Calculated properties

We ran r²SCAN on substitutional Pb on the Al site (Pb_Al) (site 2 of 4) in Al8As7Sb in C2, no. 5 (1-in-16 replacement) and found that its total spin moment m_s of the cell is 1 μB and its largest local spin magnetic moment μ_spin is 0.103 μB.

When the (1 0 0) face of Mn2SiGe in P21, no. 4 (9.1 Å thick film) is calculated with GGA-PBEsol, the specific surface energy is 1.90 J m-2.

We ran r²SCAN on the (0001) face of D019 Co3Mo (6.1 Å thick film) (remark: doubtful) and found that its N(E) within ~0.2 eV of E_F is 0.846 states/eV per atom, its degree of spin polarisation around E_F is -27.44 % and its largest local spin magnetic moment μ_spin is 1.278 μB.

When Na2AuAs in Cmcm is calculated with GGA-PBE, the volume per atom is 23.3 Å^3/atom.